Calculated properties

HSE06 gives PbGe4SSe4 (R3m) a theoretical band-gap energy of 0.79 eV.